Relaxed structures from a DFT study of acac adsorbed on Al-terminated NiAl(100)

They can include metastable forms and reference structures, such as a clean host or a free molecule. Learned potentials proposed many of the starting structures, and made any amorphous part.

A slab (Al48C5H7Ni36O2), relaxed in rev-vdW-DF2 with the first 48 atoms held:
98
Lattice="10.3862 0 0 -3.9947 9.5872 0 0 0 27.5" pbc="T T F"
Al 1.997 0.4 6
Al 5.992 1.198 6
Al -0.399 1.997 6
Al 3.595 2.796 6
Al 7.59 3.595 6
Al 1.198 4.394 6
Al 5.193 5.193 6
Al -1.198 5.992 6
Al 2.796 6.791 6
Al 6.791 7.59 6
Al 0.399 8.389 6
Al 4.394 9.188 6
Ni 0 0 7.44
Ni 3.995 0.799 7.44
Ni 7.989 1.598 7.44
Ni 1.598 2.397 7.44
Ni 5.593 3.196 7.44
Ni -0.799 3.995 7.44
Ni 3.196 4.794 7.44
Ni 7.19 5.593 7.44
Ni 0.799 6.392 7.44
Ni 4.794 7.19 7.44
Ni -1.598 7.989 7.44
Ni 2.397 8.788 7.44
Al 1.997 0.4 8.881
Al 5.992 1.198 8.881
Al -0.399 1.997 8.881
Al 3.595 2.796 8.881
Al 7.59 3.595 8.881
Al 1.198 4.394 8.881
Al 5.193 5.193 8.881
Al -1.198 5.992 8.881
Al 2.796 6.791 8.881
Al 6.791 7.59 8.881
Al 0.399 8.389 8.881
Al 4.394 9.188 8.881
Ni 0 0 10.321
Ni 3.995 0.799 10.321
Ni 7.989 1.598 10.321
Ni 1.598 2.397 10.321
Ni 5.593 3.196 10.321
Ni -0.799 3.995 10.321
Ni 3.196 4.794 10.321
Ni 7.19 5.593 10.321
Ni 0.799 6.392 10.321
Ni 4.794 7.19 10.321
Ni -1.598 7.989 10.321
Ni 2.397 8.788 10.321
Al 5.183 5.212 11.745
Al -1.147 5.943 11.719
Al 6.739 7.616 11.736
Al 0.408 8.386 11.747
Al 1.972 0.393 11.753
Al 5.987 1.226 11.794
Al -0.399 1.958 11.812
Al 3.606 2.802 11.796
Al 7.61 3.578 11.769
Al 1.224 4.367 11.795
Al 2.801 6.819 11.788
Al 4.363 9.23 11.814
Ni 7.231 5.638 13.043
Ni -1.642 7.904 13.013
Ni 3.939 0.738 13.212
Ni 1.634 2.285 13.325
Ni 5.676 3.323 13.285
Ni -0.781 3.926 13.27
Ni 3.244 4.839 13.287
Ni 0.829 6.417 13.265
Ni 4.806 7.241 13.256
Ni 2.292 8.861 13.324
Ni 7.927 1.681 13.372
Ni 6.406 9.487 13.372
Al -1.128 5.944 14.521
Al 2.027 0.257 14.643
Al 5.894 1.277 14.632
Al 3.642 2.781 14.601
Al 1.241 4.351 14.593
Al 5.2 5.243 14.595
Al 2.782 6.844 14.634
Al 0.252 8.352 14.641
Al 4.329 9.212 14.643
Al -0.397 1.954 14.657
Al 7.624 3.76 14.761
Al 6.758 7.48 14.831
O -1.143 8.702 15.911
O 6.169 5.96 15.963
C 7.402 5.224 16.382
C -1.813 6.276 16.37
C -2.27 7.739 16.362
H -1.11 6.044 17.195
H -3.032 9.35 17.622
H 6.282 3.917 17.706
C 7.136 4.612 17.744
C -2.728 8.292 17.695
H 8.02 4.045 18.075
H 6.789 7.719 18.052
H 6.921 5.386 18.503
H -1.928 8.216 18.454

A slab (Al48C5H7Ni36O2), relaxed in rev-vdW-DF2 with the first 48 atoms held:
98
Lattice="10.3862 0 0 -3.9947 9.5872 0 0 0 27.5" pbc="T T F"
Al 1.997 0.4 6
Al 5.992 1.198 6
Al -0.399 1.997 6
Al 3.595 2.796 6
Al 7.59 3.595 6
Al 1.198 4.394 6
Al 5.193 5.193 6
Al -1.198 5.992 6
Al 2.796 6.791 6
Al 6.791 7.59 6
Al 0.399 8.389 6
Al 4.394 9.188 6
Ni 0 0 7.44
Ni 3.995 0.799 7.44
Ni 7.989 1.598 7.44
Ni 1.598 2.397 7.44
Ni 5.593 3.196 7.44
Ni -0.799 3.995 7.44
Ni 3.196 4.794 7.44
Ni 7.19 5.593 7.44
Ni 0.799 6.392 7.44
Ni 4.794 7.19 7.44
Ni -1.598 7.989 7.44
Ni 2.397 8.788 7.44
Al 1.997 0.4 8.881
Al 5.992 1.198 8.881
Al -0.399 1.997 8.881
Al 3.595 2.796 8.881
Al 7.59 3.595 8.881
Al 1.198 4.394 8.881
Al 5.193 5.193 8.881
Al -1.198 5.992 8.881
Al 2.796 6.791 8.881
Al 6.791 7.59 8.881
Al 0.399 8.389 8.881
Al 4.394 9.188 8.881
Ni 0 0 10.321
Ni 3.995 0.799 10.321
Ni 7.989 1.598 10.321
Ni 1.598 2.397 10.321
Ni 5.593 3.196 10.321
Ni -0.799 3.995 10.321
Ni 3.196 4.794 10.321
Ni 7.19 5.593 10.321
Ni 0.799 6.392 10.321
Ni 4.794 7.19 10.321
Ni -1.598 7.989 10.321
Ni 2.397 8.788 10.321
Al 4.409 9.163 11.746
Al 1.998 0.416 11.801
Al 5.972 1.202 11.774
Al -0.386 2.009 11.761
Al 3.564 2.778 11.796
Al 7.575 3.6 11.762
Al 1.189 4.369 11.763
Al 5.196 5.185 11.781
Al -1.199 5.981 11.753
Al 2.81 6.801 11.753
Al 6.801 7.612 11.78
Al 0.416 8.409 11.761
Ni 8.009 1.554 13.094
Ni 0.822 6.389 13.146
Ni 3.149 4.809 13.187
Ni -1.518 7.971 13.195
Ni 10.329 0.106 13.314
Ni 4.032 0.784 13.339
Ni 5.561 3.153 13.304
Ni -0.817 3.968 13.256
Ni 7.21 5.628 13.269
Ni 4.807 7.187 13.256
Ni 2.432 8.815 13.258
Ni 1.465 2.384 13.392
Al 2.001 0.352 14.602
Al 3.526 2.824 14.608
Al 7.536 3.65 14.551
Al 1.171 4.448 14.622
Al 5.148 5.196 14.61
Al -1.149 6.004 14.597
Al 2.777 6.78 14.599
Al 6.837 7.62 14.571
Al 0.447 8.344 14.624
Al 4.389 9.137 14.63
Al 6.042 1.199 14.697
Al -0.585 2.098 14.883
O 8.17 2.673 15.95
C 7.264 1.574 16.374
O -0.056 1.294 16.497
C 8.137 0.352 16.677
C 9.507 0.443 17.038
H 3.592 9.173 17.236
H 5.939 2.936 17.419
C 6.552 2.046 17.635
H -3.325 8.645 17.561
H 5.879 1.259 18.012
C 6.133 9.057 17.99
H 5.449 8.242 18.258
H 7.276 2.304 18.429
H 0.022 0.014 18.907

A slab (Al48C5H7Ni36O2), relaxed in rev-vdW-DF2 with the first 48 atoms held:
98
Lattice="10.3862 0 0 -3.9947 9.5872 0 0 0 27.5" pbc="T T F"
Al 1.997 0.4 6
Al 5.992 1.198 6
Al -0.399 1.997 6
Al 3.595 2.796 6
Al 7.59 3.595 6
Al 1.198 4.394 6
Al 5.193 5.193 6
Al -1.198 5.992 6
Al 2.796 6.791 6
Al 6.791 7.59 6
Al 0.399 8.389 6
Al 4.394 9.188 6
Ni 0 0 7.44
Ni 3.995 0.799 7.44
Ni 7.989 1.598 7.44
Ni 1.598 2.397 7.44
Ni 5.593 3.196 7.44
Ni -0.799 3.995 7.44
Ni 3.196 4.794 7.44
Ni 7.19 5.593 7.44
Ni 0.799 6.392 7.44
Ni 4.794 7.19 7.44
Ni -1.598 7.989 7.44
Ni 2.397 8.788 7.44
Al 1.997 0.4 8.881
Al 5.992 1.198 8.881
Al -0.399 1.997 8.881
Al 3.595 2.796 8.881
Al 7.59 3.595 8.881
Al 1.198 4.394 8.881
Al 5.193 5.193 8.881
Al -1.198 5.992 8.881
Al 2.796 6.791 8.881
Al 6.791 7.59 8.881
Al 0.399 8.389 8.881
Al 4.394 9.188 8.881
Ni 0 0 10.321
Ni 3.995 0.799 10.321
Ni 7.989 1.598 10.321
Ni 1.598 2.397 10.321
Ni 5.593 3.196 10.321
Ni -0.799 3.995 10.321
Ni 3.196 4.794 10.321
Ni 7.19 5.593 10.321
Ni 0.799 6.392 10.321
Ni 4.794 7.19 10.321
Ni -1.598 7.989 10.321
Ni 2.397 8.788 10.321
Al 1.981 0.372 11.761
Al 6 1.222 11.754
Al -0.403 1.986 11.787
Al 3.606 2.812 11.754
Al 7.601 3.583 11.762
Al 1.2 4.394 11.777
Al 5.193 5.201 11.769
Al -1.181 5.994 11.763
Al 2.787 6.792 11.773
Al 6.788 7.599 11.772
Al 0.378 8.371 11.755
Al 4.399 9.2 11.78
Ni 3.991 0.8 13.152
Ni 1.642 2.353 13.168
Ni 7.223 5.585 13.163
Ni 2.343 8.832 13.158
Ni 7.979 1.625 13.303
Ni 5.61 3.233 13.255
Ni -0.823 4.013 13.298
Ni 3.226 4.808 13.268
Ni 0.778 6.378 13.301
Ni 4.808 7.187 13.253
Ni -1.629 7.956 13.312
Ni 6.385 9.547 13.343
Al 2.034 0.409 14.606
Al 5.947 1.208 14.6
Al -0.358 2 14.6
Al 3.605 2.768 14.595
Al 1.244 4.34 14.575
Al 2.776 6.844 14.592
Al 0.401 8.429 14.585
Al 4.316 9.184 14.601
Al 7.559 3.616 14.664
Al 5.178 5.195 14.672
Al -1.193 6.013 14.674
Al 6.771 7.562 14.688
O 6.751 6.871 16.311
O -1.117 5.619 16.449
C 6.127 5.59 16.464
C 7.168 4.484 16.72
C -1.851 4.687 17
H 6.741 3.647 17.287
H -0.168 3.442 17.475
H 4.426 6.431 17.506
C 5.192 5.658 17.674
H 4.681 4.698 17.846
C -1.108 3.786 17.939
H 8.681 2.923 18.259
H 5.759 5.93 18.583
H -0.831 4.378 18.828

A slab (Al48C5H7Ni36O2), relaxed in rev-vdW-DF2 with the first 48 atoms held:
98
Lattice="10.3862 0 0 -3.9947 9.5872 0 0 0 27.5" pbc="T T F"
Al 1.997 0.4 6
Al 5.992 1.198 6
Al -0.399 1.997 6
Al 3.595 2.796 6
Al 7.59 3.595 6
Al 1.198 4.394 6
Al 5.193 5.193 6
Al -1.198 5.992 6
Al 2.796 6.791 6
Al 6.791 7.59 6
Al 0.399 8.389 6
Al 4.394 9.188 6
Ni 0 0 7.44
Ni 3.995 0.799 7.44
Ni 7.989 1.598 7.44
Ni 1.598 2.397 7.44
Ni 5.593 3.196 7.44
Ni -0.799 3.995 7.44
Ni 3.196 4.794 7.44
Ni 7.19 5.593 7.44
Ni 0.799 6.392 7.44
Ni 4.794 7.19 7.44
Ni -1.598 7.989 7.44
Ni 2.397 8.788 7.44
Al 1.997 0.4 8.881
Al 5.992 1.198 8.881
Al -0.399 1.997 8.881
Al 3.595 2.796 8.881
Al 7.59 3.595 8.881
Al 1.198 4.394 8.881
Al 5.193 5.193 8.881
Al -1.198 5.992 8.881
Al 2.796 6.791 8.881
Al 6.791 7.59 8.881
Al 0.399 8.389 8.881
Al 4.394 9.188 8.881
Ni 0 0 10.321
Ni 3.995 0.799 10.321
Ni 7.989 1.598 10.321
Ni 1.598 2.397 10.321
Ni 5.593 3.196 10.321
Ni -0.799 3.995 10.321
Ni 3.196 4.794 10.321
Ni 7.19 5.593 10.321
Ni 0.799 6.392 10.321
Ni 4.794 7.19 10.321
Ni -1.598 7.989 10.321
Ni 2.397 8.788 10.321
Al 3.601 2.751 11.738
Al 5.236 5.213 11.744
Al 2.781 6.778 11.733
Al 1.98 0.431 11.764
Al 6.015 1.191 11.754
Al -0.39 2.044 11.828
Al 7.646 3.608 11.813
Al 1.154 4.373 11.793
Al -1.211 5.962 11.804
Al 6.772 7.584 11.758
Al 0.383 8.377 11.757
Al 4.381 9.223 11.781
Ni 3.241 4.74 13.025
Ni -1.646 8.018 13.139
Ni -0.006 0.012 13.189
Ni 3.97 0.751 13.246
Ni 5.621 3.23 13.176
Ni 0.783 6.357 13.239
Ni 4.729 7.204 13.229
Ni 2.348 8.708 13.217
Ni 7.201 5.591 13.349
Ni 8.046 1.693 13.39
Ni 1.671 2.464 13.39
Ni -0.781 4.034 13.596
Al 5.997 1.115 14.466
Al 1.985 0.368 14.623
Al 3.731 2.763 14.605
Al 5.139 5.265 14.594
Al 2.764 6.773 14.576
Al 6.767 7.632 14.589
Al 0.342 8.364 14.629
Al 4.384 9.183 14.609
Al -0.321 1.954 14.7
Al 1.391 4.477 14.696
Al -1.207 6.12 14.688
Al 7.456 3.621 14.782
O 2.562 5.459 15.931
C 3.981 5.1 16.319
O 6.478 3.731 16.399
C 4.106 3.637 16.666
C 5.409 3.12 16.866
H 4.217 7.053 17.25
H 6.476 1.3 17.322
H 3.332 3.188 17.311
C 4.313 5.985 17.511
C 5.64 1.903 17.71
H 4.738 1.282 17.798
H 5.354 5.815 17.826
H 3.641 5.773 18.363
H 5.93 2.24 18.721
